Simulation summary

compound & space group & case & functional & remark & result \\
\hline
N1 Zr1 & Fm$\bar{3}$m & Zn diffusion via vacancies, on N's site, paired with a vacancy of N & r2SCAN & - & Bader charge of Zn (in the lowest state) -1.56 e; magnetic moment of Zn (in the lowest state) 0.0 μB; relaxation volume (in the lowest state) 12.7 Å³; shortest Zn-Zr distance (in the lowest state) 2.42 Å \\
amorphous SiO$_{2}$ with a methylated surface, used as a model of SiOCH, having 2.8 Si-CH$_{3}$ and 1.4 OH per square nanometer & - & bis(ethylcyclopentadienyl)ruthenium adsorbed on a full inhibitor layer of (dimethylamino)dimethyl(3,3,3-trifluoropropyl)silane (bound by SiMe2(C2H4CF3)(NMe2) + H* → SiC5H10F3* + C2H7N; 0.7 per nm²), 1.45 nm² cell & rev-vdW-DF2//r²SCAN+rVV10 & not checked against measurements; one patch of a glass that a learned potential made; the slab may have a lower form & molecular adsorption energy (negative if bound) -0.67 eV \\
C & Fd-3m & interstitial F, charge +1 & PBEsol & from a small supercell, whose images affect the defect strongly & distance from F to C (the 2 nearest C) 1.34 Å; distance from F to C (the 3rd to 4th nearest C) 1.89 Å \\
reaction Ru(Me-amd)2(CO)2(g) + 2 Al(CH3)3(g) → Ru(s) + 2 Al(Me-amd)(CH3)2(g) + C2H6(g) + 2 CO(g) & - & Me-amd: N,N'-dimethylacetamidinate & optB88-vdW//rev-vdW-DF2 & this method missed its lab check, putting depositions too far uphill & electronic reaction energy -1.76 eV; reaction free energy with each gas at 1 bar (200 °C) -2.92 eV; reaction free energy with each gas at 1 bar (300 °C) -3.16 eV; reaction free energy with each gas at 1 bar (400 °C) -3.39 eV \\
clean Rh(111) surface & - & C atom (bonded to 3 H and B, and to Rh of the surface; one of 3 alike) of intact adsorbed BMe3, coverage 1.01 per nm² & RPBE ΔSCF on r²SCAN+rVV10 geometries & not checked against measurements & core-level C 1s binding-energy shift (relative to C bonded to 3 H and B in gaseous BMe3, after adding the adsorbate-free surface's work function) -1.29 eV \\
amorphous HfO$_{2}$ with 6.7 OH groups/nm² & - & surface Hf atom (bonded to 6 O, and to O of the adsorbate; 3.0 Å below the adsorbate-free surface's top heavy atom) beside intact adsorbed H2O2, coverage 0.84 per nm² & PBEsol ΔSCF on r²SCAN+rVV10 geometries & its lab check passed, but had no case like this; one small patch, and a learned potential made the glass; less sure for a transition metal in a compound & core-level Hf 4f7/2 binding-energy shift (relative to the substrate's own line) 0.33 eV \\
wurtzite GaN alloyed with La at 16.7% of the cation sites & - & (0001) film at -1% biaxial strain, one quasi-random Ga40La8N48 cell & r²SCAN+rVV10 & - & volume per cation site 25.01 Å³; c/a ratio 1.637; mean internal parameter u 0.3769; mean in-plane stress (positive if tensile) -3.2 GPa \\
amorphous In-Ga-Zn-O (In:Ga:Zn = 10:1:1) & - & O atom (bonded to 4 In; 3.81 Å from the defect) at an O vacancy holding one H (charge +1; as H on metal; the missing O was bonded to 4 In; nearest metals In at 2.1 Å, In at 2.2 Å, In at 2.3 Å, In at 2.6 Å and In at 3.5 Å) & HSE06 on r²SCAN geometries & such values missed their lab check; a learned potential made the glass & quadrupole coupling C_Q of ¹⁷O 3.04 MHz \\
N1 Ta1 & P$\bar{6}$m2 & random substitution of tantalum by silicon, 11.8 per 100 lattice sites, or 24% of the Ta sites, atoms at rest, averaged over directions & r²SCAN + Kubo-Greenwood on PBEsol geometries & not checked against measurements; over 15% unsure, as the sampled cells differ; unreliable and perhaps mostly an artifact, as the method gives even the perfect crystal a sizable resistivity; the host has few or slow carriers, so it may be off severalfold; many defects may have changed form on relaxing & residual resistivity 606 μΩ cm; residual resistivity per defect concentration 52 μΩ cm per % of sites \\
reaction TiF* + H* → Ti* + HF* on Si/Ti-terminated C54-TiSi2(131) (axes a < b < c) & - & - & optB88-vdW//rev-vdW-DF2 & this method puts whole depositions too far uphill & reaction energy (each species adsorbed separately) 2.03 eV \\
SiH$_{4}$ on fluorinated α-Al$_{2}$O$_{3}$(1$\bar{1}$02) with 8.2 nm⁻² terminal F and 8.2 nm⁻² bridging F & - & coverage 0.82 per nm², intact & r²SCAN+rVV10 & the surface is metastable, as it has a lower form & net Bader charge on the adsorbate 0.03 e; vacuum level shift on adsorption -0.11 eV \\
H_i in the interfacial region of SiO$_{2}$ on Si(110) & - & 0.0 Å into the Si from interface 2, bonded to 1 O at charge +1, bonded to 1 Si at charge -1 & HSE06 & one site in one model; a metastable level; this method missed its lab check; includes rebonding & vertical level above valence band of Si (charge -1 to 0) 0.20 eV; relaxation energy after the vertical transition (charge -1 to 0) 0.36 eV; mass-weighted displacement ΔQ between the charge states (0/-1) 3.5 amu^½ Å \\
amorphous In-Ga-Zn-O (In:Ga:Zn = 2:2:1) & - & Ga atom (bonded to 4 O; 3.27 Å from the defect) at interstitial H (charge -1; as H on metal; nearest metals In at 1.7 Å, Ga at 2.5 Å, Ga at 2.6 Å, Ga at 3.3 Å and Ga at 3.3 Å) & LAK on r²SCAN geometries & such values missed their lab check; a learned potential made the glass; the structure isn't a minimum in HSE06; usually not the lowest form at this charge & quadrupole coupling C_Q of ⁷¹Ga 12.6 MHz \\
near-interface Si dangling bond with one Si–Si and two Si–O back bonds in a stack of SiO$_{2}$ on Si$_{0.75}$Ge$_{0.25}$(110) coherently strained to Si & - & 1.4 Å into the amorphous SiO2 from interface 1, total charge 0, reaction: Si-H + HF → Si-F + H2 & r²SCAN+rVV10 + transition-state theory with a kT/h prefactor & one path at one site in one model; not checked against measurements & log10 of the zero-point-corrected forward rate per second (at 125 °C) -3.7; log10 of the zero-point-corrected forward rate per second (at 400 °C) 3.3 \\
the gas-phase reaction GaMe2(OEt) → GaMe(OEt) + Me & - & - & a collision-limit estimate on CCSD(T)//PBE0-D3(BJ) & not checked against measurements & log10 of an upper bound on the high-pressure rate constant in s⁻¹ (200 °C) -16.4; log10 of an upper bound on the high-pressure rate constant in s⁻¹ (300 °C) -10.3; log10 of an upper bound on the high-pressure rate constant in s⁻¹ (400 °C) -6.0 \\
amorphous InGaZnO4 & - & In atom (bonded to 5 O; 3.71 Å from the defect) at interstitial H (charge -1; as H on metal; nearest metals Zn at 1.6 Å, Zn at 1.7 Å, Ga at 2.5 Å, Ga at 2.8 Å and In at 3.5 Å) & r2SCAN & not checked against measurements; a learned potential made the glass; usually not the lowest form at this charge; includes a lasting rearrangement of the glass; without the cell's charged background, about 0.2 eV higher per unit of positive charge; with the core hole its sign may differ & initial-state In 1s binding-energy shift (relative to its element's mean in the defect-free film) -0.17 eV; initial-state In 1s binding-energy shift (relative to the same atom without the defect) -0.09 eV \\
CH$_{4}$ adsorbate on the Co/Si-terminated CoSi(100) facet & - & - & r²SCAN+rVV10//rev-vdW-DF2 & the same calculation in rev-vdW-DF2 missed its lab check; the slab's lower magnetic state isn't used & adsorption energy (negative if bound) -0.30 eV \\
the gas-phase reaction Ge(NEt2)4 + H2S → Ge(NEt2)3(SH) + HNEt2 & - & - & ωB97M(2)//PBE0-D3(BJ) & not checked against measurements; a lower saddle may have been missed; the barrier from the reactants' complex may be much higher & activation enthalpy at 298 K (one step, from separated reactants) 103.5 kJ/mol \\
pristine TiN(100) against an amorphous SiO$_{2}$ surface carrying 4.1 OH groups per nm² & - & initial uptake of MoCl5 after the inhibitor ethanol (100 Pa; a layer with a one-molecule gap in each cell wherever it stays), precursor at 10 Pa & transition-state theory on rev-vdW-DF2//r²SCAN+rVV10 (no better than guessing on published processes) & this method missed its lab check on sticking probabilities; first steps on ideal surfaces, not a film's selectivity; one patch of a glass that a learned potential made; the limits are for a further step that takes 1 s or no time; the slab has a lower form; this approach missed its lab check on selectivity; uptake on TiN(100) is rough & lower limit of log10 of the uptake rate on TiN(100) over that on SiO2 (250 °C) -1.9; lower limit of log10 of the uptake rate on TiN(100) over that on SiO2 (400 °C) -4.7; upper limit of log10 of the uptake rate on TiN(100) over that on SiO2 (250 °C) 2.0; upper limit of log10 of the uptake rate on TiN(100) over that on SiO2 (400 °C) 2.5 \\
gaseous [LiI]2 & - & name: lithium iodide dimer & ωB97M-V//ωB97X-D3(BJ) & - & change in the cation's energy on relaxing from the neutral's geometry (the cation is rearranged) -0.91 eV; change in the anion's energy on relaxing from the neutral's geometry (the anion is rearranged) -0.13 eV \\
LaF$_{3}$ surface with (0001) orientation & - & reaction La(TMEDA)* + 3 F* → La vacancy + LaF3(TMEDA)(g) (TMEDA = tetramethylethylenediamine) at a top La atom (originally bonded to 9 F), 1.33 nm² cell & rev-vdW-DF2//r²SCAN+rVV10 & not checked against measurements & desorption energy of the etch product 4.80 eV \\
Sb_Ga in free-standing monolayer GaS & - & - & r²SCAN+rVV10 & - & most stable charge with Fermi level in mid gap 0.00 e \\
amorphous In-Ga-Zn-O (In:Ga:Zn = 1:3:2) & - & Ga atom (bonded to 5 O; to 4 O without the defect; 3.29 Å from the defect) at an O vacancy (charge +2; the missing O was bonded to 1 In, 1 Ga and 1 Zn; nearest metals In at 2.4 Å, Zn at 2.4 Å, Ga at 3.2 Å, Ga at 3.3 Å and In at 3.4 Å) & r2SCAN & such values missed their lab check; a learned potential made the glass; includes a lasting rearrangement of the glass & quadrupole coupling C_Q of ⁷¹Ga 12.5 MHz; field-gradient asymmetry η 0.43 \\
bond-breaking step Si$_{2}$H$_{6}$* → SiH$_{3}$SiH$_{2}$* + H* on chlorine-precovered molybdenum (110), 5.3 Cl nm⁻² & - & 1.12 nm² cell & harmonic transition-state theory on r²SCAN+rVV10//rev-vdW-DF2 & the same calculation in rev-vdW-DF2 missed its lab check on clean surfaces' barriers; an adsorbate has partly split; it may split as it lands & log10 of the forward rate constant in s⁻¹ (200 °C) 13.0; log10 of the forward rate constant in s⁻¹ (300 °C) 13.0; log10 of the forward rate constant in s⁻¹ (400 °C) 13.1 \\